Calculated properties

Within LDA, rhombohedral ZnZr2N [R3m] (at the lattice parameters of MgZr2N) is found to have an electronic density of states near the Fermi level (within about 0.2 eV) of 0.744 states/eV per atom and a ⟨vF⟩ of 3.050 10⁵ m/s.